Simulation summary

Q: What does r2SCAN meta-GGA give for Ti$_{2}$FeCo (Fm$\bar{3}$m, No. 225)?
A: The modulus of elasticity in shear is 88.5 GPa, the Young's modulus is 222 GPa, the ν is 0.25, the crystal density is 6.60 g/cm3, the bulk modulus under hydrostatic loading is 150 GPa and the A^U is 0.05.

Q: What does r2SCAN meta-GGA give for Ti$_{5}$Ru$_{6}$Zn (Immm, No. 71)?
A: The modulus of elasticity in shear is 104 GPa, the Young's modulus is 270 GPa, the ν is 0.30, the crystal density is 8.88 g/cm3, the bulk modulus under hydrostatic loading is 226 GPa and the A^U is 0.14.

Task: estimate the r2SCAN+rVV10 result for Ag$_{2}$SnGeSe$_{4}$ (Pmn2$_{1}$, No. 31).
Answer: modulus of elasticity in shear 12.1 GPa, Young's modulus 33.0 GPa, ν 0.37, crystal density 5.75 g/cm3, bulk modulus under hydrostatic loading 38.8 GPa and A^U 3.2

Task: estimate the r2SCAN meta-GGA result for Ti$_{2}$Nb$_{3}$B$_{6}$ (Cmmm, No. 65).
Answer: modulus of elasticity in shear 218 GPa, Young's modulus 511 GPa, ν 0.17, crystal density 6.34 g/cm3, bulk modulus under hydrostatic loading 259 GPa and A^U 0.09

Q: What does r2SCAN meta-GGA give for Zn$_{4}$MnSe$_{5}$ (Cm, No. 8)?
A: The modulus of elasticity in shear is 26.0 GPa, the Young's modulus is 68.5 GPa, the ν is 0.32, the crystal density is 5.09 g/cm3, the bulk modulus under hydrostatic loading is 62.4 GPa and the A^U is 0.78.
In the lab, Zn0.8Mn0.2Se (alloy, wurtzite, P63mc) shows a density of 5.0685 g/cm³ (X-ray density, X-ray diffraction).

Task: estimate the r2SCAN+U+rVV10 result for nickel hydrazinium sulfate (P$\bar{1}$, No. 2).
Answer: modulus of elasticity in shear 20.6 GPa, Young's modulus 54.7 GPa, ν 0.33, crystal density 2.54 g/cm3, bulk modulus under hydrostatic loading 49.4 GPa and A^U 3.2

Q: What does r2SCAN meta-GGA give for Zr2NiRu (P4/mmm)?
A: The modulus of elasticity in shear is 63.7 GPa, the Young's modulus is 169 GPa, the ν is 0.33, the crystal density is 8.41 g/cm3, the bulk modulus under hydrostatic loading is 162 GPa and the A^U is 0.12.

Task: estimate the r2SCAN meta-GGA result for LaPtZn$_{2}$Ga (Imm2, No. 44).
Answer: modulus of elasticity in shear 22.4 GPa, Young's modulus 62.4 GPa, ν 0.39, crystal density 9.07 g/cm3, bulk modulus under hydrostatic loading 93.6 GPa and A^U 2.1

Q: What does r2SCAN meta-GGA give for Sc$_{2}$InIrO$_{8}$ (Cmmm, No. 65)?
A: The modulus of elasticity in shear is 68.3 GPa, the Young's modulus is 182 GPa, the ν is 0.33, the crystal density is 6.02 g/cm3, the bulk modulus under hydrostatic loading is 175 GPa and the A^U is 2.4.

Q: What does r2SCAN meta-GGA give for Ca$_{2}$Ni$_{6}$As$_{5}$ (I4/mmm, No. 139)?
A: The modulus of elasticity in shear is 44.9 GPa, the Young's modulus is 118 GPa, the ν is 0.31, the crystal density is 6.62 g/cm3, the bulk modulus under hydrostatic loading is 104 GPa and the A^U is 0.57.

Q: What does r2SCAN+rVV10 give for stage-2 LiC$_{12}$?
A: The modulus of elasticity in shear is 116 GPa, the Young's modulus is 284 GPa, the ν is 0.22, the crystal density is 2.28 g/cm3, the bulk modulus under hydrostatic loading is 61.5 GPa and the A^U is 118.

Task: estimate the r2SCAN meta-GGA result for Ca$_{3}$Pt$_{3}$Cu (Cmcm, No. 63).
Answer: modulus of elasticity in shear 31.3 GPa, Young's modulus 83.3 GPa, ν 0.33, crystal density 8.56 g/cm3, bulk modulus under hydrostatic loading 81.0 GPa and A^U 0.11